Simulation summary

The recoil ejection of Al from the surface of bare α-Al2O3(0001) (kick 25° from the outward normal at a random open azimuth to the Al atom, which has 3 Al-O bonds to the surface and is outermost, 1.37 nm² cell at 0 K, one trajectory after a recoil of 18.42 eV) was studied in r2SCAN molecular dynamics, where its local magnetic moment in the atomic spheres of the Al at 52.48 fs equals 0.00 μ_B and its local magnetic moment in the atomic spheres of the Al at 64.92 fs equals 0.03 μ_B.